Computed values

Task: estimate the transition-state theory on r2SCAN+rVV10 result for the reaction Ru(EtCp)2 → C14H17Ru* + H* (by C-H scission; Ru(EtCp)2 = bis(ethylcyclopentadienyl)ruthenium) at a full inhibitor layer of 1-hexene (bound by BuCHCH2 → C6H11* + ½ H2; 4.4 per nm²) on clean Ru(0001) (1.57 nm² supercell, gas pressure 10 Pa) (remark: not checked against measurements; assumes that the H is carried off; with estimated vibrations).
Answer: log10 of the net rate per site in s⁻¹ at 150 °C, ignoring competing reactions -13.1, log10 of the net rate per site in s⁻¹ at 250 °C, ignoring competing reactions -11.0 and log10 of the net rate per site in s⁻¹ at 350 °C, ignoring competing reactions -9.4